First-principles data

amorphous InGaZnO4 of low density (4.75 g/cm³), Ga atom (neighbours O at 1.84, 1.87 and 1.88 Å; H at 1.61 Å; nearest metal Zn at 3.18 Å; 1.61 Å from the defect) at an O vacancy holding two H (charge 0; as two H on metals; the missing O was bonded to 2 In, 1 Ga and 1 Zn; nearest metals In at 2.0 Å, Ga at 2.3 Å, Zn at 2.6 Å, In at 2.6 Å and Zn at 3.5 Å) by HSE06 on r²SCAN geometries (remark: such values missed their lab check; a learned potential made the glass; includes a lasting rearrangement of the glass) -> quadrupole coupling C_Q of ⁷¹Ga 11.2 MHz, field-gradient asymmetry η 0.69
a-InGaZnO (In:Ga:Zn = 1:2:1), Ga atom (bonded to 4 O; 3.98 Å from the defect) at an O vacancy holding two H (charge +2; as one H on metal and a hydroxyl; the missing O was bonded to 1 In, 1 Ga and 1 Zn; nearest metals Zn at 1.9 Å, Ga at 2.1 Å, In at 2.9 Å, Ga at 3.3 Å and Ga at 3.3 Å) by LAK on r²SCAN geometries (remark: such values missed their lab check; a learned potential made the glass) -> quadrupole coupling C_Q of ⁷¹Ga -11.5 MHz
a-InGaZnO (In:Ga:Zn = 3:2:1), Ga atom (with a share of the trapped electrons; neighbours O at 1.90 and 1.90 Å; nearest metal Zn at 2.55 Å; 2.42 Å from the defect) at an O vacancy holding one H (charge -1; as H on metal; the missing O was bonded to 2 In and 1 Ga; nearest metals In at 1.9 Å, In at 2.1 Å, Ga at 2.4 Å, Ga at 3.3 Å and Ga at 3.4 Å) by r2SCAN meta-GGA (remark: such values missed their lab check; a learned potential made the glass; it may ionize in a larger cell; metals trap two of the electrons, and in HSE06 such forms are almost never as stable as charge +1) -> quadrupole coupling C_Q of ⁷¹Ga 48.3 MHz, field-gradient asymmetry η 0.47
amorphous In-Ga-Zn oxide (In:Ga:Zn = 1:4:1), Ga atom (bonded to 4 O; 2.85 Å from the defect) at interstitial H (charge -1; as H on metal; nearest metals In at 1.9 Å, Ga at 1.9 Å, Zn at 2.6 Å, Ga at 2.8 Å and Zn at 3.1 Å) by LAK on r²SCAN geometries (remark: such values missed their lab check; a learned potential made the glass; usually not the lowest form at this charge; includes a lasting rearrangement of the glass) -> quadrupole coupling C_Q of ⁷¹Ga -19.8 MHz
amorphous gallium-zinc oxide (5:1 Ga:Zn), Ga atom (bonded to 4 O at 1.85 to 1.87 Å), undefected host, quenched structure no. 8 by HSE06 on r²SCAN geometries (remark: such values missed their lab check; a learned potential made the glass) -> quadrupole coupling C_Q of ⁷¹Ga 11.8 MHz
a-InGaZnO (In:Ga:Zn = 2:1:1), Ga atom (bonded to 4 O; 3.75 Å from the defect) (the lower in coupling of 2 such) at an O vacancy holding one H (charge -1; as H on metal; the missing O was bonded to 2 In and 1 Ga; nearest metals In at 2.0 Å, In at 2.1 Å, Ga at 2.1 Å, Zn at 2.7 Å and Zn at 3.2 Å) by LAK on r²SCAN geometries (remark: such values missed their lab check; a learned potential made the glass; it may ionize in a larger cell; metals trap two of the electrons, and in HSE06 such forms are almost never as stable as charge +1) -> quadrupole coupling C_Q of ⁷¹Ga -5.0 MHz
amorphous Ga2O3, Ga atom (bonded to 4 O; 2.49 Å from the defect) at interstitial H (charge -1; as H on metal; nearest metals Ga at 1.6 Å, Ga at 2.5 Å, Ga at 3.0 Å, Ga at 3.2 Å and Ga at 3.3 Å) by LAK on r²SCAN geometries (remark: such values missed their lab check; a learned potential made the glass; usually not the lowest form at this charge; includes a lasting rearrangement of the glass) -> quadrupole coupling C_Q of ⁷¹Ga -19.3 MHz
amorphous In-Ga-Zn oxide (In:Ga:Zn = 3:1:1), Ga atom (bonded to 4 O; to 5 O without the defect; 3.85 Å from the defect) at an O vacancy (charge +2; the missing O was bonded to 2 In and 2 Zn; nearest metals In at 2.0 Å, In at 2.2 Å, Zn at 2.6 Å, Zn at 2.9 Å and Zn at 3.1 Å) by HSE06 on r²SCAN geometries (remark: such values missed their lab check; a learned potential made the glass; includes a lasting rearrangement of the glass) -> quadrupole coupling C_Q of ⁷¹Ga -31.5 MHz
amorphous In-Ga oxide (In:Ga = 3:1), Ga atom (bonded to 4 O; 3.52 Å from the defect) at an O vacancy holding two H (charge +2; as one H on metal and a hydroxyl; the missing O was bonded to 2 In and 2 Ga; nearest metals Ga at 1.8 Å, In at 2.4 Å, Ga at 2.4 Å, In at 2.4 Å and Ga at 3.4 Å) by HSE06 on r²SCAN geometries (remark: such values missed their lab check; a learned potential made the glass) -> quadrupole coupling C_Q of ⁷¹Ga 22.6 MHz
amorphous indium-gallium oxide (1:5 In:Ga), Ga atom (bonded to 5 O; 3.63 Å from the defect) at interstitial H (charge +1; as a hydroxyl; nearest metals Ga at 2.4 Å, Ga at 2.6 Å, Ga at 2.7 Å, In at 2.8 Å and In at 2.9 Å) by HSE06 on r²SCAN geometries (remark: such values missed their lab check; a learned potential made the glass) -> quadrupole coupling C_Q of ⁷¹Ga 9.1 MHz
amorphous gallium-zinc oxide (2:1 Ga:Zn), Ga atom (bonded to 4 O; 2.56 Å from the defect) at interstitial H (charge +1; as a hydroxyl; nearest metals Ga at 2.4 Å, Ga at 2.6 Å, Zn at 2.6 Å, Ga at 2.6 Å and Zn at 3.2 Å) by r2SCAN meta-GGA (remark: such values missed their lab check; a learned potential made the glass) -> quadrupole coupling C_Q of ⁷¹Ga -15.0 MHz, field-gradient asymmetry η 0.58
amorphous indium-gallium oxide (1:2 In:Ga), Ga atom (neighbours O at 1.89, 1.96, 2.00 and 2.01 Å; H at 1.63 Å; nearest metal Ga at 2.96 Å; 1.63 Å from the defect) at interstitial H (charge -1; as H on metal; nearest metals Ga at 1.6 Å, Ga at 1.8 Å, Ga at 2.9 Å, Ga at 3.1 Å and In at 3.2 Å) by LAK on r²SCAN geometries (remark: such values missed their lab check; a learned potential made the glass; usually not the lowest form at this charge; includes a lasting rearrangement of the glass; the sign means little, as η is near 1) -> quadrupole coupling C_Q of ⁷¹Ga -11.7 MHz, field-gradient asymmetry η 0.93
a-InGaZnO (In:Ga:Zn = 2:3:1), Ga atom (bonded to 5 O; 2.57 Å from the defect) at an O vacancy (charge +2; the missing O was bonded to 2 In and 2 Ga; nearest metals Ga at 2.4 Å, In at 2.5 Å, Ga at 2.6 Å, In at 2.9 Å and In at 3.6 Å) by r2SCAN meta-GGA (remark: such values missed their lab check; a learned potential made the glass) -> quadrupole coupling C_Q of ⁷¹Ga 23.0 MHz, field-gradient asymmetry η 0.10
a-InGaZnO (In:Ga:Zn = 1:3:2), Ga atom (bonded to 4 O; 3.77 Å from the defect) at an O vacancy (charge 0; the missing O was bonded to 2 Ga and 1 Zn; nearest metals Ga at 1.5 Å, Ga at 1.6 Å, Zn at 1.9 Å, Ga at 3.5 Å and Zn at 3.5 Å) by HSE06 on r²SCAN geometries (remark: such values missed their lab check; a learned potential made the glass) -> quadrupole coupling C_Q of ⁷¹Ga -11.7 MHz
amorphous gallium-zinc oxide (1:1 Ga:Zn), Ga atom (bonded to 5 O; 3.83 Å from the defect) at an O vacancy holding one H (charge -1; as H on metal; the missing O was bonded to 1 Ga and 3 Zn; nearest metals Zn at 1.7 Å, Ga at 1.7 Å, Zn at 1.8 Å, Zn at 2.1 Å and Zn at 3.7 Å) by LAK on r²SCAN geometries (remark: such values missed their lab check; a learned potential made the glass; it may ionize in a larger cell; metals trap two of the electrons) -> quadrupole coupling C_Q of ⁷¹Ga 17.7 MHz
amorphous In-Ga-Zn oxide (In:Ga:Zn = 1:1:4), Ga atom (bonded to 4 O; 3.49 Å from the defect) at an O vacancy (charge 0; the missing O was bonded to 3 Zn; nearest metals Zn at 1.6 Å, Zn at 1.7 Å, Zn at 2.1 Å, Zn at 3.0 Å and Zn at 3.0 Å) by LAK on r²SCAN geometries (remark: such values missed their lab check; a learned potential made the glass) -> quadrupole coupling C_Q of ⁷¹Ga -12.1 MHz
amorphous In-Ga oxide (In:Ga = 2:1), Ga atom (bonded to 5 O at 1.84 to 2.16 Å), defect-free, quenched sample 6 by r2SCAN meta-GGA (remark: such values missed their lab check; a learned potential made the glass) -> quadrupole coupling C_Q of ⁷¹Ga 17.2 MHz, field-gradient asymmetry η 0.11
a-InGaZnO (In:Ga:Zn = 1:1:2), Ga atom (bonded to 4 O; 2.80 Å from the defect) at interstitial H (charge +1; as a hydroxyl; nearest metals Zn at 2.4 Å, Zn at 2.6 Å, Ga at 2.6 Å, In at 2.8 Å and Ga at 2.8 Å) by LAK on r²SCAN geometries (remark: such values missed their lab check; a learned potential made the glass) -> quadrupole coupling C_Q of ⁷¹Ga 9.3 MHz
amorphous gallium-zinc oxide (1:2 Ga:Zn), Ga atom (bonded to 4 O; 3.53 Å from the defect) at an O vacancy (charge +2; the missing O was bonded to 1 Ga and 3 Zn; nearest metals Zn at 2.5 Å, Zn at 2.7 Å, Zn at 2.8 Å, Zn at 2.9 Å and Ga at 3.0 Å) by r2SCAN meta-GGA (remark: such values missed their lab check; a learned potential made the glass; includes a lasting rearrangement of the glass; the sign means little, as η is near 1) -> quadrupole coupling C_Q of ⁷¹Ga 17.2 MHz, field-gradient asymmetry η 0.96
a-InGaZnO (In:Ga:Zn = 2:1:3), Ga atom (bonded to 5 O; 3.86 Å from the defect) at an O vacancy holding one H (charge -1; as H on metal; the missing O was bonded to 1 In and 3 Zn; nearest metals Zn at 2.0 Å, Zn at 2.2 Å, In at 2.2 Å, Zn at 2.4 Å and Zn at 3.2 Å) by LAK on r²SCAN geometries (remark: such values missed their lab check; a learned potential made the glass; it may ionize in a larger cell; metals trap two of the electrons, and in HSE06 such forms are almost never as stable as charge +1) -> quadrupole coupling C_Q of ⁷¹Ga -22.5 MHz
a-InGaZnO (In:Ga:Zn = 1:3:6), Ga atom (bonded to 4 O; 2.66 Å from the defect) at an O vacancy (charge 0; the missing O was bonded to 2 Ga and 2 Zn; nearest metals Ga at 1.5 Å, Zn at 1.6 Å, Zn at 2.3 Å, Ga at 2.7 Å and Ga at 3.5 Å) by r2SCAN meta-GGA (remark: such values missed their lab check; a learned potential made the glass) -> quadrupole coupling C_Q of ⁷¹Ga -32.8 MHz, field-gradient asymmetry η 0.72